compound  symmetry  system  theory  remark  result
rhombohedral Al4CoRh2Ir  R-3m  (11-20)-oriented surface, t_film = 8.3 Å  r²SCAN  -  work function 5.03 eV
L12 Rh3Ta  -  ruthenium dopant on a tantalum site, substituted fraction x = 1/8  HSE12s  -  density of states within about 0.4 eV of the Fermi level 0.548 states/eV per atom
orthorhombic Sn2RhCa  Cmcm  (001)-oriented surface, t_film = 7.5 Å  r²SCAN  doubtful  density of states within about 0.2 eV of the Fermi level 0.476 states/eV per atom
trigonal VMnCsCl6  P312  neutral vanadium self-interstitial, 27 atoms per supercell  r²SCAN  -  largest shift of a host atom 1.803 Å
ZrCu2Sn  P63/mmc  (10-10) surface, 7.4 Å film  r2SCAN+SOC  -  work function 3.49 eV
Ti4NbGa3  I4/mmm  -  GGA-PBEsol  -  formation energy -0.45 eV/atom
tetragonal ZnRu5Hf4  P4/mmm  neutral antisite ruthenium on the zinc sublattice, vs. pure elements, 40 atoms/cell  GGA-PBEsol  doubtful  formation energy 1.33 eV
monoclinic V2Sr3AsO7  Cm  intermediate defect pair  PET-OMat-S (machine-learned potential)  -  interaction energy of the pair (negative for attraction) -1.104 eV